Calculated properties

Q: What does r2SCAN+rVV10 with PBEsol's Born charges and ε∞ give for the 8-formula-unit perovskite SrTiO3 cell containing 2 In in place of Ti and 1 vacant O site (lowest arrangement found, stress-free, space group P1, pseudocubic axes a ≤ b ≤ c, single domain at 0 K and fixed strain) (remark: this method missed its lab check; the cell is polar, so this may be a frozen ferroelectric's response; omits the quantum motion that keeps real SrTiO3 non-polar)?
A: The minimum eigenvalue of the total (electronic + ionic) dielectric tensor is 43.0, the second-largest principal static dielectric constant is 103 and the maximum static dielectric eigenvalue ε_max is 139.

Q: What does DFT (LDA) give for rutile TiO2 with 1 Ti replaced by La and 1 interstitial hydrogen in a supercell of 8 formula units (lowest arrangement found, stress-free, space group P1, the ideal rutile cell's axes a ≤ b, single domain at 0 K and fixed strain) (remark: the same calculation in r2SCAN+rVV10 missed its lab check; the rutile cell is partly reconstructed; undoped rutile TiO2 comes out much too soft)?
A: The minimum eigenvalue of the total (electronic + ionic) dielectric tensor is 15.6, the second-largest principal static dielectric constant is 44.5 and the maximum static dielectric eigenvalue ε_max is 47.7.

Task: estimate the DFT (LDA) result for perovskite SrTiO3 with 1 Al and 1 Nb both substituting for Ti per 8 formula units (lowest arrangement found, stress-free, space group Pm, pseudocubic axes a ≤ b ≤ c, single domain at 0 K and fixed strain) (remark: the same calculation in r2SCAN+rVV10 missed its lab check; functionals disagree over twofold along one direction; the cell is polar, so this may be a frozen ferroelectric's response; omits the quantum motion that keeps real SrTiO3 non-polar).
Answer: minimum eigenvalue of the total (electronic + ionic) dielectric tensor 151, second-largest principal static dielectric constant 187 and maximum static dielectric eigenvalue ε_max 187

Q: What does r2SCAN+rVV10 with PBEsol's Born charges and ε∞ give for perovskite SrTiO3 ((111) film at -3% biaxial strain, space group C2/m, pseudocubic axes a ≤ b ≤ c, single domain at 0 K and fixed strain) (remark: this method missed its lab check; functionals disagree over twofold along one direction; omits the quantum motion that keeps real SrTiO3 non-polar)?
A: The minimum eigenvalue of the total (electronic + ionic) dielectric tensor is 130, the second-largest principal static dielectric constant is 146 and the maximum static dielectric eigenvalue ε_max is 307.

Task: estimate the DFT (LDA) result for rutile-type TiO2 with 2 substitutional Al on the Ti sublattice and 1 vacancy on the O sublattice per 16-formula-unit cell (lowest arrangement found, (100) film at -2% biaxial strain, space group Cm, the ideal rutile cell's axes, single domain at 0 K and fixed strain) (remark: the same calculation in r2SCAN+rVV10 missed its lab check; the rutile cell can't hold a distortion that may lower it; undoped rutile TiO2 comes out much too soft).
Answer: minimum eigenvalue of the total (electronic + ionic) dielectric tensor 49.4, second-largest principal static dielectric constant 80.5 and maximum static dielectric eigenvalue ε_max 154

Q: What does r2SCAN+rVV10 with PBEsol's Born charges and ε∞ give for perovskite-type SrTiO3 in which hafnium replaces 1 of the titanium atoms in 4 formula units ((001) film at 0% biaxial strain, space group P1, pseudocubic axes a ≤ b, single domain at 0 K and fixed strain) (remark: this method missed its lab check; for one orientation of the dopants; the cell is polar, so this may be a frozen ferroelectric's response; omits the quantum motion that keeps real SrTiO3 non-polar)?
A: The minimum eigenvalue of the total (electronic + ionic) dielectric tensor is 51.5, the second-largest principal static dielectric constant is 87.4 and the maximum static dielectric eigenvalue ε_max is 116.

Task: estimate the r2SCAN+rVV10 with PBEsol's Born charges and ε∞ result for a rocksalt-structured MgO/BeO superlattice with (111) interfaces (2 and 1 cation planes in turn, stress-free, space group Pc, pseudocubic axes a ≤ b ≤ c, single domain at 0 K and fixed strain) (remark: not checked against measurements; the rock-salt cell is probably only metastable; the rock-salt cell is far from its ideal form; functionals give different space groups; r2SCAN+rVV10 misses the rise in permittivity seen in real (Be,Mg)O films).
Answer: minimum eigenvalue of the total (electronic + ionic) dielectric tensor 8.50, second-largest principal static dielectric constant 9.18 and maximum static dielectric eigenvalue ε_max 9.43

Q: What does r2SCAN+rVV10 with PBEsol's Born charges and ε∞ give for (Ga, F) co-substituted perovskite CaTiO3 (1 Ga on Ti sites and 1 F on O sites per 8 formula units) (lowest arrangement found, stress-free, space group P1, pseudocubic axes a ≤ b ≤ c, single domain at 0 K and fixed strain) (remark: this method missed its lab check; functionals disagree on how polar it is; the cell is polar, so this may be a frozen ferroelectric's response; r2SCAN+rVV10 overestimates undoped CaTiO3's permittivity)?
A: The minimum eigenvalue of the total (electronic + ionic) dielectric tensor is 113, the second-largest principal static dielectric constant is 179 and the maximum static dielectric eigenvalue ε_max is 235.